Simulation summary

crystal	system	theory	calculated energy gap [eV]
indium(II) sulfide (InS)	ultrathin sheet	PBE0@PBE	3.25